DFT results

With GGA-PBEsol, we obtain for monoclinic Fe5Pt5Pd2 (100) (space group C2/m) (12.1 Å film) a DOS within ~0.2 eV of E_F of 0.931 states/eV per atom, a spin polarization ratio near the Fermi energy of -43.24 % and a maximum site-projected spin moment of 3.127 μ_B.
Calculations on monoclinic CoTi2S4 (001) (space group C2/m) (10.2 Å film) with GGA-PBEsol yield a DOS within ~0.2 eV of E_F of 0.535 states/eV per atom.
With MS1, we obtain for tetragonal Y2Sc2CSb2 (space group I4/mmm) a DOS within ~0.2 eV of E_F of 0.868 states/eV per atom.
Calculations on a (001)-oriented film of YAl (about 11 Å thick, with In for the outermost Al) with r²SCAN yield a DOS within ~0.2 eV of E_F of 0.755 states/eV per atom.